Calculated properties

We ran DFT-HSE06 on a defect pair of a B-for-Si substitution and a P-for-Si substitution in alpha-quartz silica [P3_221] (μ_tot(q = 0) = 0 μB, μ_tot(q = -1) = 1 μB, q = 0 in a metastable atomic configuration) (remark: one charge is never the lowest (negative U)) and found that its total mass-weighted distortion ΔQ (0/-1) is 4.49 amu^½ Å and its maximum ionic displacement between the 0 and -1 charge states is 0.56 Å. We ran r2SCAN+rVV10 on the etch step (*Sb)2(*SbH)GaBr → the surface without it + GaBr(g) (GaBr leaving; once the site has reacted with 1 HBr) on pristine GaSb(110) surface (in-plane supercell area: 1.58 nm2) (remark: not checked against measurements; it's only for a move to another site) and found that its energy change of the surface reaction up to the adsorbed products, without desorption is 1.09 eV. We ran r2SCAN+rVV10 on the etch step *OH + *OH → *O + H2O(g) (H2O forming from OH and a neighbouring OH; once the site has reacted with 2 HCl) on clean monoclinic ZrO2(001) surface (lateral cell size: 1.07 nm²) (remark: the initial surface may have a lower form; the surface is metastable, as it has a lower form) and found that its E_HOMO (slab, before reaction, vs. vacuum) is -7.77 eV and its energy of the lowest unoccupied state of the initial slab, referenced to vacuum is -3.79 eV. When P42/nmc-phase HfO2 whose cation sites are 6.25% Nd and whose O sites are 1.56% vacant, the vacancies compensating the dopant (epitaxial constraint: polar phase (111), biaxial strain 0%, orientation of lowest energy for this phase, 1 SQS, Hf30Nd2O63) is calculated with DFT (LDA) (remark: the same calculation in r2SCAN+rVV10 missed its lab check; the tetragonal cell is distorted, and is tetragonal only on average), the relative energy with respect to the ferroelectric Pca2_1 film is 20.5 meV per formula unit. When the V_W–Br complex in WC (tungsten carbide) [P-6m2] is calculated with PBEsol on rescaled r2SCAN geometries (remark: not checked against measurements; the small cell strains the interstitial, raising its energy), the base-10 logarithm of the number of vacancies per host atom needed to bind half of the bromine atoms at 100 °C is -111.6, the base-10 logarithm of the number of vacancies per host atom needed to bind half of the bromine atoms at 400 °C is -62.3 and the base-10 logarithm of the number of vacancies per host atom needed to bind half of the bromine atoms at 800 °C is -39.4. When a S-for-As substitution in Ga7AlAs8 [F-43m] (site 16e of an ordered alloy, neighbours 1×Al and 3×Ga, ⟨d⟩ = 2.45 Å) is calculated with DD-RSH-CAM + a hydrogenic model with r2SCAN's band mass (remark: spin-orbit coupling matters here, and is left out; this method missed its lab check), the transition level ε(0/+) measured from the VBM is 1.71 eV and the transition level ε(0/+) measured down from the CBM is 0.00 eV. We ran r2SCAN+rVV10 on HfO2 in the antipolar Pbca structure, dual-substituted on the cation sublattice with 3.12% Sr and 3.12% Mo (stress-free, Hf30SrMoO64 SQS supercell, one configuration) (remark: not checked against measurements) and found that its shortest edge length of the pseudo-cubic unit cell is 5.004 Å, its median of the three pseudocubic lattice parameters is 5.062 Å and its longest pseudocubic lattice parameter is 5.227 Å. We ran harmonic transition-state theory on RPBE//rev-vdW-DF2 on BH3(ads) → BH2(ads) + H(ads) on Ir(111) with 1.9 nm⁻² of preadsorbed hexafluoroacetylacetonate (1.61 nm² cell, hfac: hexafluoroacetylacetonate) (remark: no saddle was found on the path) and found that its log10(kf/s⁻¹) at 200 °C is 12.2, its log10(kf/s⁻¹) at 300 °C is 12.6, its log10(kf/s⁻¹) at 400 °C is 12.9 and its log₁₀(k_−1/s⁻¹), reverse step, per site with θ = 1 for each reacting adsorbate, T = 300 °C is 12.7. When the removal of one surface atom as AlF3(g) on rearranged form of fluorinated α-Al2O3(1-102), with terminal F and bridging F, after adsorbing 3.3 HF per nm² (in-plane supercell area: 1.22 nm2) is calculated with HSE06//r2SCAN+rVV10 (remark: not checked against measurements; a rebuilt layer, which a real surface needn't reach; an upper bound), the ΔE_rem (minimum over sites found, any ligands supplied by the surface) is 2.28 eV. When the reaction N2H4* → 2 NH2* on Ru(0001) precovered with 1.3 cod per nm² (1.59 nm² cell, cod: 1,5-cyclooctadiene) is calculated with r2SCAN+rVV10//rev-vdW-DF2 (remark: the same calculation in rev-vdW-DF2 missed its lab check on clean surfaces' barriers; the clean surface's cell may differ in width), the TS energy shift, covered minus clean surface, gas-referenced is 0.42 eV. We ran r2SCAN ΔSCF on r2SCAN+rVV10 geometries on a Cl atom (bonded to Mo; 4.0 Å above the adsorbate-free surface's top heavy atom) of intact adsorbed MoOCl4 on clean m-HfO2(-111) (surface coverage 0.76 nm⁻²) (remark: not checked against measurements) and found that its initial-state contribution to the Cl 2p3/2 core-level shift relative to Cl bonded to Mo in gas-phase MoOCl4 is -0.84 eV. We ran DFT-r2SCAN on V_O + F near the interface of o-HfO2(100) on amorphous SiO2 (0.3 Å beyond interface 1, inside orthorhombic HfO2) (remark: one site in one model; not checked against measurements) and found that its reaction energy of passivation, atoms exchanged with F2 molecules (negative if exothermic), EF at gap center of orthorhombic HfO2 is -4.94 eV and its passivation reaction energy (negative if exothermic) from HF, releasing 1/2 H2 (Fermi level at mid-gap of orthorhombic HfO2) is -2.12 eV. We ran binary-encounter-Bethe (BEB) theory on G0W0 levels//ωB97X-D3(BJ) on gaseous BCl2(NSi2H6) (name: dichloro(disilylamino)borane) (remark: not checked against measurements) and found that its electron-impact ionization rate constant (Maxwellian EEDF, Te = 2 eV) is 3e-16 m³/s, its electron-impact ionization rate constant (Maxwellian EEDF, Te = 3 eV) is 3.1e-15 m³/s, its electron-impact ionization rate constant (Maxwellian EEDF, Te = 5 eV) is 2.4e-14 m³/s and its electron-impact ionization rate constant (Maxwellian EEDF, Te = 10 eV) is 1.3e-13 m³/s. When SiHCl3(ads) → SiHCl2(ads) + Cl(ads) on Si-terminated tetragonal MoSi2(112), PF3-precovered at 4.0 nm⁻² (periodic surface cell of 1.24 square nanometres) is calculated with r2SCAN+rVV10//rev-vdW-DF2 (remark: the same calculation in rev-vdW-DF2 missed its lab check on clean surfaces' barriers; an adsorbed state may be short-lived; the layer has a lower arrangement that the search missed; the search may have missed a lower arrangement of the layer; only an estimate, as no saddle converged), the forward activation barrier from the adsorbed reactant is 0.74 eV. We ran rev-vdW-DF2 on the dissociation of adsorbed CH3OH into adsorbed CH3 and adsorbed OH on Mo(110) bearing 2.3 acetylacetonate ligands per nm² (1.75 nm² cell, acac: acetylacetonate) (remark: the layer has a lower arrangement that the search missed; the barrier may be too low, as DFT didn't follow the whole path) and found that its transition-state C–O bond length for the bond being broken is 2.14 Å, its transition-state imaginary-mode wavenumber with immobile slab atoms, sign dropped is 362 cm-1, its q_ads(TS), net Bader charge is -0.40 e and its ZPE correction to the forward barrier is -0.17 eV. We ran DD-RSH-CAM on Hf on Al's site in InAl3P4 [P-43m] (an ordered alloy) (remark: a further charge may be stable; this method missed its lab check) and found that its maximum stable charge state is 1 e and its minimum stable charge state is 0.00 e. When an Zn atom dissolved interstitially in amorphous Zr2Al2O7 (total charge +1, EF halfway between the band edges, sample mean over cells with the metal at each cell's lowest-energy site) is calculated with DD-PBE0 on r2SCAN geometries (remark: not checked against measurements; a learned potential made the glass; charge or spin leaves the guest in some cells), the incorporation energy relative to an isolated Zn atom is -0.09 eV. When a defect pair of a Sc-for-Ga substitution and a H interstitial in wurtzite gallium nitride (charge state -1) is calculated with DFT-r2SCAN (remark: such values missed their lab check, which had only other elements), the average change in gallium 2p binding energy from its perfect-crystal value for 2 atoms 2.3 Å from the defect center (initial-state approximation) is -0.68 eV, the average change in gallium 2p binding energy from its perfect-crystal value for 2 atoms 2.8 Å from the defect center (initial-state approximation) is -0.34 eV, the average change in gallium 2p binding energy from its perfect-crystal value for 2 atoms 3.4 Å from the defect center (initial-state approximation) is -0.41 eV and the Ga 2p initial-state CLS (binding-energy scale, perfect-crystal reference) of one atom at a distance of 3.5 Å from the defect centre is -0.32 eV. When a surface Ge atom (bonded to H and 3 Ge; 0.4 Å below the adsorbate-free surface's top heavy atom) beside the adsorbed product of the step H2S → SH* + H* (H2S dissociates at a bond to H) on bare Ge(100) p(2×2) surface with tilted dimers (surface coverage 0.78 nm⁻²) is calculated with r2SCAN ΔSCF on r2SCAN+rVV10 geometries (remark: its lab check passed, but had no case like this; a 3p hole stands in for the 3d one; the product may have lower forms), the Ge 3d5/2 binding energy (referenced to the vacuum level of the adsorbate-free surface, calibrated to one measured line) is 33.96 eV, the Ge 3d5/2 chemical shift referenced to the substrate's own Ge 3d5/2 line is 0.16 eV, the initial-state component of the Ge 3d5/2 binding energy shift with respect to the substrate line is 0.00 eV and the Ge 3d5/2 final-state shift vs. the substrate line is 0.16 eV. When one impact of a neutral 50 eV Ar atom on bare p(2×2)-reconstructed Si0.5Ge0.5(100) surface with buckled dimers (incident at 55° from the normal, on a line that passes 1.65 Å from Ge at the top and 1.99 Å from Ge 1.5 Å below the top, slab at 0 K) is calculated with r2SCAN molecular dynamics (remark: one trajectory, not a mean), the max. Ar depth relative to the highest host atom (positive below, negative above) is -0.49 Å, the projectile–Ge distance of closest approach is 1.83 Å, the projectile–Si distance of closest approach is 1.63 Å, the largest recoil energy imparted to any one silicon atom of the target is 6.40 eV and the largest recoil energy imparted to any one germanium atom of the target is 2.20 eV. We ran DFT-r2SCAN on an O atom (neighbours Ga at 1.97 Å (which has 5 O), In at 2.08 Å (5 O), In at 2.14 Å (5 O), In at 2.33 Å (7 O); 3.69 Å from the defect) at interstitial H (charge -1; as H on metal; nearest metals Ga at 1.8 Å, In at 1.9 Å, In at 3.0 Å, In at 3.6 Å and In at 3.7 Å) in amorphous indium gallium oxide with an atomic In:Ga ratio of 1:1 (remark: such values missed their lab check; a learned potential made the glass; usually not the lowest form at this charge; includes a lasting rearrangement of the glass) and found that its oxygen-17 quadrupolar coupling C_Q is 2.80 MHz and its electric field gradient asymmetry parameter is 0.63. When a Ga atom (neighbours O at 1.87, 1.93, 1.94 and 1.95 Å; H at 1.78 Å; nearest metal Ga at 3.02 Å; 1.78 Å from the defect) at an O vacancy holding two H (charge 0; as two H on metals; the missing O was bonded to 2 In, 1 Ga and 1 Zn; nearest metals Zn at 1.7 Å, Ga at 2.0 Å, In at 2.8 Å, In at 2.8 Å and In at 3.2 Å) in amorphous In-Ga-Zn-O (In:Ga:Zn = 3:2:1) is calculated with DFT-r2SCAN (remark: not checked against measurements; a learned potential made the glass; includes a lasting rearrangement of the glass; with the core hole its sign may differ), the initial-state Ga 1s core-level shift (CLS) from the mean Ga binding energy in the defect-free film is 0.03 eV and the initial-state chemical shift of the Ga 1s XPS binding energy from the same atom's defect-free value is 0.04 eV. We ran DFT-HSE06 on a defect pair of a Ca-for-Ga substitution and the Ga vacancy in β-gallium oxide [C2/m] (Ga sites with 4 O ligands, mean bond length 1.84 Å, and 6 O ligands, mean bond length 2.00 Å, net spin moment 1 μB when the charge is -1 and 0 μB when it is -2) (remark: one charge is never the lowest (negative U)) and found that its total mass-weighted distortion ΔQ (-1/-2) is 3.85 amu^½ Å and its maximum ionic displacement between the -1 and -2 charge states is 0.43 Å. When the reaction Ni(tmeda)Cl2* + Al(CH3)2Cl* → Ni(tmeda)Cl* + Al(CH3)2Cl2* on Al-terminated Ni2Al3(10-11) (tmeda: tetramethylethylenediamine) is calculated with r2SCAN+rVV10//rev-vdW-DF2 (remark: this method puts whole depositions too far uphill), the reaction energy with each species adsorbed separately is -0.30 eV. We ran rev-vdW-DF2 on an adlayer of OH on Rh(100) (1.16 nm² cell) and found that its work function at a coverage of 10.3 per nm² is 4.71 eV, its mean Bader charge per adsorbate at 10.3 per nm² is -0.42 e, its work function at a coverage of 12.0 per nm² is 4.61 eV, its mean Bader charge per adsorbate at 12.0 per nm² is -0.41 e, its work function at a coverage of 13.8 per nm² is 4.52 eV and its mean Bader charge per adsorbate at 13.8 per nm² is -0.41 e. We ran HSE06 on r2SCAN geometries on an O atom (bonded to 2 Ga and 1 Zn at 1.85 to 2.02 Å) (the higher in coupling of 2 such) in amorphous In-Ga-Zn-O (In:Ga:Zn = 1:3:6) (defect-free, melt-quenched sample 5) (remark: such values missed their lab check; a learned potential made the glass) and found that its oxygen-17 quadrupolar coupling C_Q is 5.28 MHz. We ran DFT-HSE06 on F-decorated O vacancy near the interface of amorphous La2O3 on amorphous SiO2 (d_int = 1.8 Å (in a-La2O3, from interface #1)) (remark: one site in one model) and found that its total spin moment in charge state -1 is 0.00 μB, its shortest bond length of the F atom, to La, charge state -1 is 2.433 Å, its intrinsic atomic orbital (IAO) partial charge of F in charge state -1 is -0.51 e and its maximum on-site spin moment from Hirshfeld partitioning, on La, charge state -1 is 0.14 μB. We ran r2SCAN on r2SCAN+rVV10 geometries on intact adsorbed Mo(CO)6 on pristine AlN(10-10) (surface coverage 1.08 nm⁻²) (remark: a bond of the surface opens) and found that its vacuum-level shift upon adsorption (vs. the adsorbate-free surface) is 1.18 eV. We ran DFT-HSE06 on Al on In's site next to N on O's site in bixbyite In2O3 [Ia-3] (charge 0, spin 1/2, on the In site with 6 O at a mean 2.18 Å, about C1 symmetry, nucleus: O with 1 Al at 2.01 Å and 3 In at 2.21 to 2.26 Å, 2.68 Å from the atom with the most spin) and found that its isotropic hyperfine parameter a for ¹⁷O is -20.9 MHz, its axial component of the ¹⁷O hyperfine tensor, (A∥ − A_iso)/2 is -11.2 MHz, its ¹⁷O quadrupolar coupling constant CQ is 2.18 MHz, its asymmetry parameter η is 0.72, its ∫(ρ↑ − ρ↓) dV over the atom's Voronoi cell is 0.064 electrons and its l = 0 projected spin population in the atom's PAW sphere is 0.003 electrons. When an N dangling bond (backed by two Si and one Ga) near the interface of Si3N4 on the polar faces of Al0.25Ga0.75N (1.4 Å into the amorphous Si3N4 from interface 1, the metal face, (0001), of Al0.25Ga0.75N against Si3N4, total charge 0, reaction: N-H + H′2 → N-H′ + HH′) is calculated with HSE06 + transition-state theory with a kT/h prefactor (remark: one path at one site in one model; not checked against measurements), the order of magnitude, log10(k/s⁻¹), of the forward rate with zero-point vibrational energy correction at 125 °C is -7.9, the order of magnitude, log10(k/s⁻¹), of the forward rate with zero-point vibrational energy correction at 400 °C is 0.8, the base-10 logarithm of the reverse rate constant (s⁻¹) including zero-point energy at 125 °C is -7.9 and the base-10 logarithm of the reverse rate constant (s⁻¹) including zero-point energy at 400 °C is 0.8. We ran DFT-r2SCAN on a Mn-for-Si substitution in Ti3SiC2 (titanium silicon carbide) [P6_3/mmc] and found that its partial charge on manganese from Bader analysis is -0.28 e, its Mn site moment, m(Mn) is 3.56 μB, its relaxation volume is 4.5 Å^3, its shortest Mn-Ti interatomic distance is 2.75 Å and its shortest Mn-Si interatomic distance is 2.85 Å. When Be on Ga's site next to a vacancy of Ga in zinc-blende GaAs [F-43m] (net spin 2 μB at charge -2 and 1 μB at charge -3) is calculated with DFT-HSE06 (remark: the pair isn't bound at some charges), the total mass-weighted distortion ΔQ (-2/-3) is 3.12 amu^½ Å and the maximum ionic displacement between the -2 and -3 charge states is 0.21 Å.